First-principles data

DFT-LDA gives (Ga, Lu)-codoped AlN in the rocksalt structure (16.7% and 16.7% of cation sites, respectively) (no applied stress, one SQS realization with cell contents Al₃₂Ga₈Lu₈N₄₈) (remark: the same calculation in r2SCAN+rVV10 missed its lab check) an energy difference from the wurtzite phase, E − E_wurtzite of 274.6 meV per formula unit. r2SCAN meta-GGA predicts that the fluorine-on-oxygen substitutional defect in amorphous indium-gallium-zinc oxide (In:Ga:Zn molar ratio of 1:1:2) (defect charge -1, F⁻ configuration with two electrons captured nearby, F bound to Zn at 2.03 Å and Ga at 2.13 Å) (remark: a learned potential made the glass; in a larger cell the conduction band may take its electrons) has a largest harmonic vibrational wavenumber with only the defect atoms free to move of 306 cm⁻¹ and a Bader charge of that F of -0.83 e. DFT (PBEsol) predicts that Co on In's site in bixbyite In2O3 (Ia-3) (S6-symmetric In site, charge +1, 1 unpaired electron) (remark: sensitive to a small gap between the defect's levels) has a Co self-force constant along the softest principal axis of 17.9 eV/Å², an on-site force constant of Co along the intermediate principal axis of 24.9 eV/Å² and an on-site IFC of Co (stiffest axis) of 24.9 eV/Å². harmonic transition-state theory on optB88-vdW//rev-vdW-DF2 predicts that the reaction Ru(CH2CHCH2)2(cod)* + O* → Ru(CH2CHCH2)(cod)* + CH2CHCH2O* on Ru(0001) precovered with 7.5 O per nm² (1.59 nm² cell, cod: 1,5-cyclooctadiene) (remark: the same calculation in rev-vdW-DF2 missed its lab check on clean surfaces' barriers; the barrier may be too high, as the path starts above the reactants' lowest state; only an estimate, as no saddle converged; may be too fast, as any rise to the separated fragments isn't counted) has a log10(k_f/s⁻¹) at 200 °C, per site at unit coverages of -2.5, a log10(k_f/s⁻¹) at 300 °C, per site at unit coverages of 0.2 and a log10(k_f/s⁻¹) at 400 °C, per site at unit coverages of 2.1.